{"formula": "reaction 5 Mo(CO)₆(g) + 3 SiHCl₃(g) + 3 H₂(g) → Mo₅Si₃(s) + 30 CO(g) + 9 HCl(g)", "xc": "RPBE//rev-vdW-DF2", "remark": "this method missed its lab check, putting depositions too far uphill", "ZPE-uncorrected reaction energy (electronic energies only) [eV]": 26.07, "ΔrG at 200 °C, pi = 1 bar for every gas [eV]": 5.31, "ΔrG at 300 °C, pi = 1 bar for every gas [eV]": 1.33, "ΔrG at 400 °C, pi = 1 bar for every gas [eV]": -2.58}
{"formula": "rearranged form of bare β-Si3N4(0001)", "case": "one impact of a neutral 5 eV O atom, incident along the normal, aimed at a point 0.1 Å from the highest Si atom, on a line that passes 0.10 Å from Si 0.6 Å below the top and 1.66 Å from N at the top, slab at 0 K", "xc": "r2SCAN molecular dynamics", "remark": "the total energy wasn't well conserved; one trajectory, not a mean", "maximum recoil energy of any Si target atom [eV]": 3.38, "maximum recoil energy of any N target atom [eV]": 1.13}
{"formula": "(111)-oriented bixbyite Y₂O₃ with a hydroxylated surface (bridging OH: 3.1 nm⁻²)", "case": "band of the Y-O stretch of O bonded to Mo and Y (mixed with the Mo-Cl stretch of Cl bonded to Mo; one mode per cell) at the reacting site after the step O-H* + MoO2Cl2 → O-MoO2Cl* + HCl, computational cell 1.9 nm² in area", "xc": "DFT-PBEsol", "remark": "not checked against measurements; the product may have lower forms; rough, from few k-points", "per-cell infrared absorption intensity summed over x and y in the surface plane [km/mol]": 9.3}
{"formula": "H-covered Si(100)-(2×1) at 1 ML (one H per dimer atom)", "case": "reaction Si-H* + Co(iPr-amd)2 → Si-Co(iPr-amd)* + HiPr-amd (ligand exchange on a hydrogen-ended surface; iPr-amd = N,N'-diisopropylacetamidinato), slab model with a 1.18 nm² lateral cell", "xc": "HSE06-D3(BJ)//r2SCAN+rVV10", "remark": "not checked against measurements", "E_des of the gaseous product [eV]": 1.62}
{"formula": "alpha-Al₂O₃", "sg": "#167", "case": "yttrium on the aluminum site neighboring the oxygen self-interstitial, charge 0, C1 symmetry, local vibrational mode: the highest of 2, mainly a stretch of O-O", "xc": "DFT-r2SCAN", "remark": "its lab check passed, but had no case like this", "mode frequency (harmonic) [cm^-1]": 1109, "ω_harm (¹⁶O→¹⁸O at defect O) [cm^-1]": 1075, "harmonic LVM frequency (¹⁸O instead of ¹⁶O on one atom 1.42 Å away from the defect oxygen) [cm^-1]": 1084}
{"formula": "pseudomorphic Si0.5Ge0.5 on Si(001)", "case": "Ge atom (bonded to 4 Si at 2.38 to 2.40 Å; 3.9 Å from the defect's centre; 0.7 Å into the Si0.5Ge0.5 from the interface) at a Si vacancy (charge 0; 2.0 Å into the Si from the interface) in a stack", "xc": "HSE06 ΔSCF", "remark": "atoms' shifts narrowly missed their lab check; one small model of the interface", "Ge 2p core-level shift relative to the mean binding energy inside defect-free Si₀.₅Ge₀.₅ [eV]": -0.08}
{"formula": "ZnO", "case": "technetium on the zinc site, M_tot = 3 μ_B at q = +2, M_tot = 4 μ_B at q = +1, metastable state at q = +2", "xc": "DD-r2SCAN", "mass-weighted atomic displacement between the relaxed +2 and +1 charge states [amu^½ Å]": 2.46, "largest single-atom relaxation between charge states +2 and +1 [angstrom]": 0.22}
{"formula": "amorphous indium zinc oxide with an atomic In:Zn ratio of 5:1", "case": "O atom (bonded to 4 In at 2.10 to 2.42 Å), melt-quench model no. 5, without defects", "xc": "r2SCAN with semicore states", "remark": "such values missed their lab check; a learned potential made the glass", "nuclear quadrupole coupling constant C_Q of ¹⁷O [MHz]": 2.45}
{"formula": "amorphous ZnSnO₃ with one added K atom", "case": "q = +1, mean over supercells", "xc": "PBEsol on r2SCAN geometries", "remark": "not checked against measurements; a learned potential made the glass", "diffusion barrier for 10 Å of travel starting at the global-minimum site [eV]": 2.42}
{"formula": "4H-SiC", "sg": "P63mc", "case": "As on Si's site next to Cl on C's site, on the hexagonal site of C and the hexagonal site of Si, net spin 1 μB at charge +1 and 0 μB at charge 0", "xc": "DFT-r2SCAN", "remark": "depends on the cell's size; this method missed its lab check", "E(0/+1) - E_VBM [eV]": 2.12, "E_CBM - E(0/+1) [eV]": 0.48}
{"formula": "Si₄O₅N₂/Si(001)", "case": "Si atom (bonded to 1 H at 1.47 Å, 2 O at 1.64 to 1.68 Å and 1 N at 1.76 Å; bonded to the added H; 1.7 Å into the amorphous Si4O5N2 from the interface) at an O vacancy with added H (charge 0; spin moment 1 μB; 0.3 Å into the amorphous Si4O5N2 from the interface) in a stack", "xc": "PBEsol ΔSCF on HSE06 geometries", "remark": "atoms' shifts narrowly missed their lab check; one small model of the interface; the frozen core made Si's shifts 12% too large in test molecules", "contribution of initial-state effects to the silicon 2p XPS shift compared with the same atom without the defect [eV]": -0.33, "core-hole screening contribution to the Si 2p shift with respect to the same atom in the absence of the defect [eV]": -0.29}
{"formula": "InGaZnO4", "sg": "P2/m", "case": "vanadium (V, which isn't a vacancy) on Ga's site, Ga and Zn ordered in rows, charge 0, spin 1, about Cs symmetry, nucleus: Ga with 5 O at 1.87 to 2.17 Å, 3.32 Å from the atom with the most spin, mean of 2 alike", "xc": "PBEsol on HSE06 geometries", "⁶⁹Ga quadrupolar coupling constant CQ [MHz]": 8.13, "spin density integrated over the atom's Voronoi cell [electrons]": 0.003}
{"formula": "2H-MoSe₂ (P63/mmc) substitutionally doped with fluorine to 3.2×10²⁰ cm⁻³ (1% of the selenium sites)", "case": "bulk van der Waals crystal, ordered neutral dopants, lattice fixed at undoped-host r2SCAN+rVV10 values, m (Cs) site, without spin-orbit coupling", "xc": "r2SCAN on r2SCAN+rVV10 geometries", "remark": "not checked against measurements; another form is close in energy, and other methods may prefer it; other states lie between the host-like edges", "calculated doping-induced change in the separation of the host-like conduction and valence band edges [eV]": 0.003}
{"formula": "P42/nmc tetragonal HfO₂, Y on 6.25% of cation sites, compensating O vacancies on 1.56% of O sites", "case": "on a (001) polar-phase template at +3% epitaxial strain, in its own energetically favored orientation, one Hf₃₀Y₂O₆₃ quasirandom configuration", "xc": "DFT-PBEsol", "remark": "the same calculation in r2SCAN+rVV10 missed its lab check; the tetragonal cell is distorted, and is tetragonal only on average", "ΔE vs. polar Pca21 film [meV per formula unit]": -7.5}
{"formula": "rhombohedral LaAlO₃", "case": "interstitial nickel atom", "xc": "DFT-r2SCAN", "Q_Bader(Ni), q = +3 [e]": 1.05, "Q_Bader(Ni), q = +2 [e]": 0.94, "Q_Bader(Ni), q = +1 [e]": 0.71, "Q_Bader(Ni), q = 0 [e]": 0.32}
{"formula": "MgAl₂O₄ spinel", "case": "interstitial tungsten atom", "xc": "DFT-HSE06", "remark": "a lower state may be missing; this method missed its lab check on levels", "photoluminescence linewidth at room temperature for recombination of a conduction-band electron with the defect in charge state +4 [eV]": 0.78}
{"formula": "diamond(111) with each topmost C atom bonded to one H atom", "case": "band of the C-H stretch of CH bonded to three C (the lower in wavenumber of 2 such; one mode per cell) at the reacting site after the step C-H* + Hf(NMe2)4 → C-Hf(NMe2)3* + HNMe2, computational cell 0.9 nm² in area", "xc": "DFT-PBEsol", "remark": "not checked against measurements; the product may have lower forms; rough, from few k-points", "per-cell infrared absorption intensity summed over x and y in the surface plane [km/mol]": 13}
{"formula": "Ge–N bond cleavage in GeF₃-NHGe(OH)₃ (a cluster model of an oxidized germanium nitride surface) by OH⁻ in aqueous solution", "case": "3 additional explicit water molecules, 1 M etchant, associative mechanism", "xc": "PBE0-D3(BJ)/SMD//B3LYP-D4", "remark": "this method missed its lab check", "ΔG‡ at 25 °C (maximum rise in G from the reactants or any prior minimum) [kJ/mol]": 37.4, "log10(k_Eyring/s⁻¹) per bond at 25 °C with 1 mol/L etchant": 6.2}
{"formula": "Ti at the Ir(111)/bilayer graphene coincidence interface", "case": "0.83 nm² per solute atom, 13:16 coincidence of surface unit cells, 13.9° in-plane rotation, strain in graphene of -0.5% and -0.5%", "xc": "RPBE+D4", "remark": "the same calculation in r2SCAN missed its lab check; an idealized interface, with no sites tried inside the graphene", "Rice-Wang work-of-separation change ΔW_sep per segregated atom ending up on the exposed graphene (positive if strengthening) [eV]": 6.79}
{"formula": "CH₂C(O)CCHC* + O* → CHC(O)CCHC* + OH* step on the (100) surface of Ir", "xc": "harmonic transition-state theory on rev-vdW-DF2", "remark": "this method missed its lab check on barriers; a lower path, on which other bonds change too, may exist", "log10 of the forward rate constant in s⁻¹ at 200 °C, per site at unit coverages": 2.9, "log10 of the forward rate constant in s⁻¹ at 300 °C, per site at unit coverages": 4.8, "log10 of the forward rate constant in s⁻¹ at 400 °C, per site at unit coverages": 6.1, "log10 of the reverse reaction rate per site in s⁻¹ at unit coverages and 300 °C": 0.7}
{"formula": "the gas-phase abstraction In(CH3)3 + O → In(CH2)(CH3)2 + OH", "xc": "PW6B95-D3(BJ)//ωB97X-D3(BJ)", "remark": "the same calculation in ωB97M-V missed its lab check on activation energies; the saddle lies below the separated products", "transition-state enthalpy relative to the separated reactants at 298 K for the triplet pathway [kJ/mol]": -57.7}
{"formula": "rearranged bare-surface C54-TiSi₂(001) with 11.5 S atoms per nm² adsorbed", "case": "periodic surface cell, 1.57 nm² in area", "xc": "r2SCAN+rVV10", "remark": "a rebuilt layer, which a real surface needn't reach", "work function [eV]": 5.00, "modification-induced work function change, ΔΦ [eV]": 0.50}
{"formula": "monoclinic HfO₂", "sg": "#14", "case": "fluorine on the oxygen site neighboring yttrium on the hafnium site, charge 0, on the O site with 3 Hf at 2.04 to 2.14 Å, atom: Y with 6 O at 2.15 to 2.33 Å and 1 F at 2.24 Å, part of the defect", "xc": "r2SCAN ΔSCF", "remark": "such values missed their lab check, which had only other elements", "Y 3d XPS chemical shift vs. Y on the Hf site (q = -1) [eV]": 0.56, "Y 3d initial-state CLS vs. Y_Hf (q = -1) [eV]": 0.52, "final-state component of the Y 3d CLS (vs. Y_Hf with q = -1) [eV]": 0.04}
{"formula": "missing O atom near the interface of an Al₂SiO₅ film on GaN(0001)", "case": "3.0 Å deep in amorphous Al₂SiO₅, from the Ga-face GaN(0001) interface (no. 1), at a site with bonds to 1 Al and 1 Si", "xc": "DFT-HSE06", "remark": "one site in one model; a metastable level; includes a wider rearrangement of the stack; not converged with the cell's size; a lower structure may be missing; this method missed its lab check; includes rebonding", "position of the vertical +1 → +2 level above the top of the valence band of GaN [eV]": -0.30, "energy gained by relaxing the defect in charge state +2 from the geometry of charge state +1 [eV]": 3.36, "ΔQ between the relaxed geometries of charge states +2 and +1 [amu^½ Å]": 16.2}